ordered Ca2Co2Si0.5Ge0.5N (space group C2/m, #12); r2SCAN; volume per atom: 17 Å³ per atom
TiNb3C2As2 (space group P3m1), Zr substituting for Ti, 1 in 4; r²SCAN+rVV10; density of states within about 0.4 eV of the Fermi energy: 0.293 states/eV per atom
Al6NAsSb4 (space group C2, #5); SevenNet-l3i5+D3(BJ) (machine-learned potential); formation enthalpy: -0.2 eV atom⁻¹
MgLa2ZrO6 (space group P21/c), (010) surface, 8.6 Å film; r2SCAN; calculated minimum direct band gap: 3.956 eV
B3N2As (space group I-4m2, #119), neutral N_i, 30 atoms per supercell, pure elements as reference; HSE06 (remark: doubtful: it includes the strain energy of another functional's geometry); defect formation enthalpy ΔH_f: 1.4 eV
Zn4Ga (space group C2/m, #12); HSE06; density of states within about 0.4 eV of the Fermi energy: 0.254 states/eV per atom
V2MoAu (space group P4/mmm, #123), neutral antisite vanadium on the molybdenum sublattice, supercell size: 32 atoms; r2SCAN; mean radial displacement of the defect's first coordination shell (positive outward): -0.027 Å; maximum host-atom displacement: 0.028 Å
Rh2In2Sn (space group P4/mbm, #127), (100) surface, 3.5 Å thick; PBEsol; E_surf: 1.4 J m⁻²
GdAg2 (space group I4/mmm); v2-sregTM; net magnetic moment μ: 2.4 μB/atom
TiTa2Mo3 (space group P4/mmm); v2-sregTM; density of states within about 0.2 eV of the Fermi energy: 1.146 states/eV per atom
Sr2LaTaO6 (space group P21/c, #14), neutral V_Sr, supercell size: 40 atoms; r2SCAN; total magnetization of the cell: 0.000 μB
SnGe2 (space group I41/amd, #141), Al_Sn, 1 of 10 replaced; N12 (remark: doubtful: it includes the strain energy of another functional's geometry); energy of substitution: 0.4 eV
KScTl2I6 (space group R3, #146), Te_I (site 1 of 2), 1 of 18 replaced; r²SCAN+rVV10; total magnetization of the cell: 1 μB; maximum local spin moment: 0.419 μB
Ti13Co2 (space group P-1, #2), neutral Ti_Co, supercell size: 30 atoms; PBEsol; density of states within about 0.4 eV of the Fermi energy: 1.254 states/eV per atom
famatinite-type Cu3AsSe4, Nb_Cu (site 2 of 2), 1 of 15 replaced; PBEsol; energy of substitution: -0.4 eV
1T-TiTe2 (space group P-3m1, #164); PBEsol (remark: doubtful: it includes the strain energy of another functional's geometry); formation enthalpy: -0.7 eV atom⁻¹; vs experiment: formation enthalpy -50.9 kcal/mol
Ta2C (space group P-31m, #162), (10-10) surface, 17.1 Å thick; r2SCAN; E_surf: 3.5 J m⁻²
titanite-type CaGe2O5 (space group C2/c), Cr substituting for Ca, 1 in 4; r²SCAN+rVV10; total magnetization of the cell: 4 μB; maximum local spin moment: 3.302 μB
Mg2Rh5NiB2 (space group P4/mbm, #127), neutral V_Mg, 40 atoms per supercell, pure elements as reference; r2SCAN; defect formation enthalpy ΔH_f: 3.2 eV
TiNb3Co7Cu (space group R3m, #160), Ag_Cu, 1 of 4 replaced; HSE06; density of states within about 0.4 eV of the Fermi energy: 0.633 states/eV per atom
SrCo2Ga5 (space group Immm), (100) surface, 4.0 Å film; HSE12; calculated band gap: 0.0 eV
SiSn (space group Pmm2), neutral Si vacancy (site 6 of 6), 24-atom cell, Si-rich; HSE06 (remark: doubtful: it includes the strain energy of another functional's geometry); defect formation enthalpy ΔH_f: 3.3 eV
CoGa2 (space group Fm-3m); HSE06; calculated band gap: 0.0 eV
Ti6Al2N (space group P-3m1), Ge substituting for Al, 1 in 6; LDA; density of states within about 0.4 eV of the Fermi energy: 1.018 states/eV per atom
Ti6AuAs2 (space group P-62m, #189), (10-10) surface, 12.1 Å thick; r²SCAN+D3(BJ)-ATM+SOC; E_vac − E_F: 4.0 eV
ordered Cu2MgSi0.5Ge0.5Se1.5S2.5 (space group Cm, #8); PBEsol; harmonic mean of the directional hole effective masses: 0.410 mₑ; formation energy referenced to the Amm2 phases of Cu4Mg2SiGeS8 and Cu4Mg2SiGeSe8: 4.431 meV atom⁻¹
Ba2Au3Sn4Bi (space group P-4m2), neutral Ba vacancy, 30-atom cell, from the pure elements; HSE06 (remark: doubtful: it includes the strain energy of another functional's geometry); defect formation enthalpy ΔH_f: 2.4 eV
ordered Ba0.5Sr0.5ZnSn (space group P-3m1, #164), neutral V_Sn, 24 atoms per supercell, pure elements as reference; r2SCAN; defect formation enthalpy ΔH_f: 2.5 eV
TiSi2C3 (space group P3m1, #156), (11-20) surface, 6.3 Å thick; r2SCAN; E_surf: 2.4 J m⁻²
Ba3RaF8 (space group Pm-3m, #221); PBEsol; harmonic mean of the directional hole effective masses: 2.854 mₑ; G_Hill: 25.00 GPa; modulus of elasticity (Hill average): 65.88 GPa; maximum zone-centre vibrational frequency of the computational cell: 316.9 cm⁻¹; formation energy referenced to the Fm-3m phases of RaF2 and BaF2: 2.431 meV atom⁻¹; Poisson's ratio ν_H in the Hill approximation: 0.318
ordered Sc0.2In0.8N (space group I4/m, #87), (100) surface, 10.9 Å thick; PBEsol; E_surf: 1.2 J m⁻²
HfCo2NiSi5 (space group P3m1, #156), Ga_Si (site 5 of 5), 1 of 20 replaced; AM05 (remark: doubtful: it includes the strain energy of another functional's geometry); energy of substitution: 0.4 eV